Calculated properties

Within HSE06, BeSO4 (Pc) is found to have a calculated least direct gap of 8.99 eV, a density of 2.44 g/cm³ and an energy above competing phases of -204 meV/atom. As measured, BeSO4 (tetragonal, I-4) has a density of 2.443 g/cm³.

SnZnSr (P63/mmc) was studied in r2SCAN, where its volume equals 28.2 Å³/atom.

Within r2SCAN+rVV10, ordered HfBr0.5Cl2.5 (Amm2) (ISPIN = 1) is found to have a volume of 26.6 Å³/atom.

Within r2SCAN+rVV10, Ba2PbO6H6 (R-3) is found to have a net magnetic moment of 0.00 μB/atom.

Within PBE, Au2TiGa (Fm-3m) is found to have a volume of 17.0 Å³/atom.

SrAg2SiTe4 (I222) was studied in r2SCAN, where its volume equals 31.0 Å³/atom.

Within r2SCAN, Fe3O10S2 (P-1) is found to have a calculated band gap of 0.11 eV.

Ta2Hf3Mn2O13 (Cm) was studied in PBE, where its net magnetic moment equals 0.00 μB/atom.

PaIn2F7 (C2/c) was studied in HSE06, where its calculated least direct gap equals 2.74 eV.

NaClF2 (I-4m2) was studied in PBE, where its volume equals 24.2 Å³/atom.

Within r2SCAN+rVV10, VBa2SeS4 (C2/m) is found to have a net magnetic moment of 0.00 μB/atom.

TaB4 (P63/mmc) was studied in r2SCAN, where its calculated band gap equals 0.00 eV.

Sr2(CN2)Cl2 (C2/m) was studied in PBE, where its net magnetic moment equals 0.00 μB/atom.

Within r2SCAN, CuTa3Se6 (P-62m) is found to have a formation energy of -0.77 eV/atom.

Pd3RuMn4 (I4/mmm) was studied in r2SCAN, where its volume equals 14.4 Å³/atom.

YGaI (P-3m1) was studied in r2SCAN+rVV10, where its exfoliation energy equals 14.6 meV/Å².